DFT (LDA) run on trigonal TaNb6MoC4 (space group P3m1) finished: density of states N(E) averaged over approximately EF ± 0.4 eV = 0.475 states/eV per atom
DFT (r2SCAN) run on tetragonal TiMnCo4Si2 (space group P4/nmm) finished: density of states N(E) averaged over approximately EF ± 0.4 eV = 0.257 states/eV per atom, spin polarisation in the vicinity of the Fermi level = 97.57 %, largest on-site spin moment = 3.280 μB
DFT (r2SCAN) run on monoclinic W5Te8 (space group C2/m), uniaxial ε_[001] = +1.5%, ε⊥ = 0 finished: density of states N(E) averaged over approximately EF ± 0.4 eV = 0.540 states/eV per atom, strain energy = 2.298 meV atom⁻¹, axial stress under uniaxial loading (tensile positive) = 1.993 GPa
DFT-PBEsol run on orthorhombic CdSnS2 (space group Pmmm) finished: density of states N(E) averaged over approximately EF ± 0.4 eV = 0.098 states/eV per atom